[ωB97M-V/SMD//B3LYP-D4 with 12 explicit outer waters] aqueous species VO2(H3PO4)(H2O)3⁺, octahedral, singlet, ligand bound by 1 phosphoryl O, protonated at phosphoryl O ×3; ligand, in any protonation state: phosphate (remark: a species often fell apart among outer waters): net intrinsic atomic orbital charge of the outer-sphere water molecules = 0.54 e